Simulation summary

| formula | system | theory | remark | result |
|---|---|---|---|---|
| an O vacancy near the interface of amorphous Al2O3 on bixbyite In2O3(001) | 1.2 Å into the amorphous Al2O3 from interface 1, total charge +2, reaction: H in the O vacancy + H on a nearby anion → the vacancy + H2 | DFT (r2SCAN) | one path at one site in one model; the reactants have a lower arrangement; not checked against measurements | forward activation energy 0.63 eV; EFS − EIS 0.23 eV |
| dangling bond on Ge bonded to three Ge atoms near the interface of nitrogen-incorporated GeO2 on Ge(001) | 0.9 Å into the Ge from interface 2, total charge 0, reaction: Ge• + H2 → Ge-H + H | RPBE | one path at one site in one model; the released atom ends up bonded, not free; not checked against measurements | forward activation energy 1.86 eV; reverse barrier 0.87 eV; EFS − EIS 0.99 eV |
| Si3≡Si• dangling bond near the HfSiO4/Si(001) interface | 0.6 Å into the Si from interface 1, the upper (001) face of Si against HfSiO4, total charge 0, reaction: Si• + H2O → Si-OH + H | HISS | one path at one site in one model; the released atom ends up bonded, not free; an end point may not be fully relaxed; more than one step, with one saddle converged; the path dips below its start; the reactants have a lower arrangement; not checked against measurements | forward activation energy 0.92 eV |
| near-interface N dangling bond back-bonded to three Ga atoms in Al2O3/GaN(0001) | 1.1 Å into the GaN from interface 2, the N face, (000-1), of GaN against Al2O3, total charge 0, reaction: N-H + H′2 → N-H′ + HH′ | r2SCAN+rVV10 | one path at one site in one model; not checked against measurements | forward activation energy 1.82 eV; reverse barrier 1.81 eV; EFS − EIS 0.00 eV |
| Ge3≡Ge• dangling bond near the Al2O3/Ge(001) interface | 0.6 Å into the Ge from interface 2, the lower (001) face of Ge against Al2O3, total charge 0, reaction: Ge• + H2 → Ge-H + H | hybrid DFT (HSE06) | one path at one site in one model; the released atom ends up bonded, not free; an end point may not be fully relaxed; not checked against measurements | forward activation energy 1.42 eV |
| V_O defect in the interface region of a-HfO2 on a-InGaZnO4 | 1.0 Å into the amorphous InGaZnO4 from interface 1, total charge +2, reaction: H in the O vacancy + H on a nearby anion → the vacancy + H2 | DFT (r2SCAN) | one path at one site in one model; not checked against measurements | forward activation energy 2.11 eV; reverse barrier 0.55 eV; EFS − EIS 1.56 eV |
| near-interface V_O, SiO2 on the polar faces of GaN | 6.1 Å into the amorphous SiO2 from interface 1, the Ga face, (0001), of GaN against SiO2, total charge 0, reaction: Si-Si + H2O → Si-OH + H-Si | RPBE | one path at one site in one model; may include a change elsewhere in the stack; not checked against measurements | forward activation energy 1.01 eV; reverse barrier 3.49 eV; EFS − EIS -2.48 eV |
| nitrogen vacancy near the interface between hexagonal BN and monolayer MoS2 | 1.8 Å into the h-BN from interface 1, total charge +1, reaction: the N vacancy + H2 → 2 H on its cations | r2SCAN+rVV10 | one path at one site in one model; may include a change elsewhere in the stack; not checked against measurements | forward activation energy 0.14 eV; reverse barrier 2.01 eV; EFS − EIS -1.88 eV |
| V_O defect in the interface region of a-HfO2 on a-In2O3 | 6.5 Å into the amorphous In2O3 from interface 1, total charge +1, reaction: H in the O vacancy → the vacancy + H on a nearby anion | hybrid DFT (HSE06) | one path at one site in one model; not checked against measurements | forward activation energy 1.81 eV; reverse barrier 1.44 eV; EFS − EIS 0.38 eV |
| host Ga-O bond close to the interface of an amorphous Al2O3 film on amorphous In3GaZn2O8 | 0.4 Å into the amorphous Al2O3 from interface 1, total charge 0, reaction: Ga-O + H2O → Ga-OH + H-O | r2SCAN+rVV10 | one path at one site in one model; may include a change elsewhere in the stack; not checked against measurements | forward activation energy 0.93 eV |
| regular Si-Si bond near the interface of SiO2 on relaxed Si0.25Ge0.75(001) | 0.7 Å into the Si0.25Ge0.75 from interface 2, total charge +1, reaction: Si-H-Si → Si-Si + H on a nearby anion | hybrid DFT (HSE06) | one path at one site in one model; not checked against measurements | forward activation energy 1.85 eV |
| an N dangling bond (backed by two Si) near the interface of Si3N4 on Si(001) | 0.5 Å into the amorphous Si3N4 from interface 2, total charge 0, reaction: N• + H2 → N-H + H | HISS | one path at one site in one model; the released atom ends up bonded, not free; a carrier stays in the bands, so the reacting atoms have another charge; not checked against measurements | forward activation energy 0.29 eV; reverse barrier 1.89 eV; EFS − EIS -1.61 eV |
| Si₂Ge≡Ge• centre near the SiO2/relaxed Si0.75Ge0.25(001) interface | 1.4 Å into the Si0.75Ge0.25 from interface 1, total charge 0, reaction: Ge• + H2 → Ge-H + H | HISS | one path at one site in one model; the released atom ends up bonded, not free; an end point may not be fully relaxed; the reactants have a lower arrangement; the same calculation in HSE06 missed its lab check | forward activation energy 1.32 eV; EFS − EIS 0.40 eV |
| an N dangling bond (backed by three Ga) near the interface of Al2SiO5 on GaN(0001) | 1.1 Å into the GaN from interface 2, the N face, (000-1), of GaN against Al2SiO5, total charge 0, reaction: N• + H2 → N-H + H | RPBE | one path at one site in one model; the start was held apart, and is no minimum; a doubtful saddle; no saddle lies above both ends; the released atom ends up bonded, not free; not checked against measurements | forward activation energy 0.00 eV |
| V_O defect in the interface region of a-Al2O3 on a-SiO2 | 5.2 Å into the amorphous Al2O3 from interface 1, total charge +1, reaction: H in the O vacancy → the vacancy + H on a nearby anion | hybrid DFT (HSE06) | one path at one site in one model; not checked against measurements | forward activation energy 3.18 eV |
| dangling bond on a Ga atom back-bonded to two As and one O, near the interface between Al2O3 and GaAs(001) terminated by Ga | 0.5 Å into the GaAs from interface 2, the lower cation-terminated (001) face of GaAs against Al2O3, total charge 0, reaction: Ga• + H2 → Ga-H + H | hybrid DFT (HSE06) | one path at one site in one model; the released atom ends up bonded, not free; not checked against measurements | forward activation energy 0.63 eV; reverse barrier 0.56 eV; EFS − EIS 0.07 eV |
| undercoordinated In with one dangling bond, two bonds to P and one to O near the interface of HfO2-capped, In-terminated InP(001) | 0.9 Å into the InP from interface 2, the lower cation-terminated (001) face of InP against HfO2, total charge 0, reaction: In• + H2 → In-H + H | DFT (r2SCAN) | one path at one site in one model; the released atom ends up bonded, not free; not checked against measurements | forward activation energy 1.76 eV; reverse barrier 0.51 eV; EFS − EIS 1.25 eV |
| Si dangling bond back-bonded to three C atoms near the interface of SiO2 on the polar (0001) and (000-1) faces of 4H-SiC | 0.8 Å into the 4H-SiC from interface 1, the Si face, (0001), of 4H-SiC against SiO2, total charge 0, reaction: Si• + H2O → Si-OH + H | r2SCAN+rVV10 | one path at one site in one model; the released atom ends up bonded, not free; not checked against measurements | forward activation energy 1.17 eV; reverse barrier 2.65 eV; EFS − EIS -1.47 eV |
| V_O defect in the interface region of a-Al2O3 on a-InGa3Zn2O8 | 1.1 Å into the amorphous InGa3Zn2O8 from interface 1, total charge 0, reaction: the O vacancy + H2 → 2 H on its cations | HISS | one path at one site in one model; not checked against measurements | forward activation energy 0.79 eV; reverse barrier 2.04 eV; EFS − EIS -1.26 eV |
| near-interface regular oxygen atom, a-SiO2 on a-InGaZnO4 | 3.3 Å into the amorphous InGaZnO4 from interface 1, total charge +1, reaction: O-H → H on another O, sought towards the channel's middle | HISS | one path at one site in one model; may include a change elsewhere in the stack; not checked against measurements | forward activation energy 0.28 eV |
| near-interface N dangling bond back-bonded to three Ga for Si3N4 on polar Al0.25Ga0.75N faces | 0.9 Å into the Al0.25Ga0.75N from interface 2, the N face, (000-1), of Al0.25Ga0.75N against Si3N4, total charge 0, reaction: N-H + H′2 → N-H′ + HH′ | RPBE | one path at one site in one model; an end point may not be fully relaxed; more than one step, with one saddle converged; not checked against measurements | forward activation energy 0.82 eV |
| an O vacancy near the interface of amorphous Al2O3 on amorphous InGaZn4O7 | 2.6 Å into the amorphous InGaZn4O7 from interface 2, total charge +2, reaction: H in the O vacancy + H on a nearby anion → the vacancy + H2 | HISS | one path at one site in one model; the reactants have a lower arrangement; not checked against measurements | forward activation energy 0.47 eV; EFS − EIS -0.01 eV |
| V_O defect in the interface region of Si4O5N2 on Si(001) | 0.3 Å into the amorphous Si4O5N2 from interface 1, total charge 0, reaction: Si-Si + NH3 → Si-NH2 + H-Si | RPBE | one path at one site in one model; an end point may not be fully relaxed; more than one step, with one saddle converged; not checked against measurements | forward activation energy 2.06 eV; reverse barrier 2.40 eV |
| an O vacancy near the interface of amorphous ZrO2 on amorphous Al2O3 | 5.2 Å into the amorphous Al2O3 from interface 1, total charge +1, reaction: H in the O vacancy → the vacancy + H on a nearby anion | HISS | one path at one site in one model; not checked against measurements | forward activation energy 1.68 eV; reverse barrier 1.24 eV; EFS − EIS 0.44 eV |